DFT results

MS-PBEl gives Cu2Ir4TiZr in P4/mmm (1/1 SL) (remark: doubtful: it includes the strain energy of another functional's geometry) an energy of formation of -0.53 eV per atom.

MACE-MPA-0 (machine-learned potential) gives Cu6PtPdMg4 in R-3m (1/1 SL) an energy of formation of -0.32 eV per atom.

DFT-r2SCAN predicts that BiSrHg4As in R-3m (2/2 SL) has an energy of formation of -0.21 eV per atom.

DFT-HSE06 predicts that TiZrHf2N2 in P2/m (2/2 SL) has an energy of formation of -1.27 eV per atom.